[GGA-PBEsol] AgAuK₄P₂ in Cm: E_rel (reference: C2/m ordering, 100% unlike pairs) = 0.571 meV atom⁻¹